Simulation summary

Crystal & Symmetry & Method & Result \\
\hline
Co(VO)$_2$(PO$_4$)$_2$·4H$_2$O & P$\bar{1}$ & r²SCAN+U & percent change of axes for 1 percent of volume (a) 0.28; percent change of axes for 1 percent of volume (b) 0.28; percent change of axes for 1 percent of volume (c) 0.41 \\
AgIn(SeO$_4$)$_2$ & C2/m & DFT (r2SCAN) & percent change of axes for 1 percent of volume (a) 0.47; percent change of axes for 1 percent of volume (b) 0.04; percent change of axes for 1 percent of volume (c) 0.47 \\
Sc$_4$SeS$_2$ & R$\bar{3}$m & DFT (r2SCAN) & percent change of axes for 1 percent of volume (a) 0.36; percent change of axes for 1 percent of volume (c) 0.29 \\
α-SnSe & Pnma & r²SCAN+rVV10 & percent change of axes for 1 percent of volume (a) 0.33; percent change of axes for 1 percent of volume (b) 0.08; percent change of axes for 1 percent of volume (c) 0.60 \\
TiVO4 & C2/m & r²SCAN+U & percent change of axes for 1 percent of volume (a) 0.36; percent change of axes for 1 percent of volume (b) 0.34; percent change of axes for 1 percent of volume (c) 0.27 \\
Ga$_2$TeS$_2$ & I4$_1$md & r²SCAN+rVV10 & percent change of axes for 1 percent of volume (a) 0.32; percent change of axes for 1 percent of volume (c) 0.36 \\
ilmenite-type TlSbO3 & R-3 & r²SCAN+rVV10 & percent change of axes for 1 percent of volume (a) 0.03; percent change of axes for 1 percent of volume (c) 0.93 \\
SbAsS$_3$ & Pnma & r²SCAN+rVV10 & percent change of axes for 1 percent of volume (a) 0.26; percent change of axes for 1 percent of volume (b) 0.07; percent change of axes for 1 percent of volume (c) 0.67 \\